Formula & Space group & System & Functional & Work function [eV] \\
\hline
Ni3Cu2Ga & P-3m1 & (11-20) surface, 7.9 Å film & GGA-PBEsol & 4.9 \\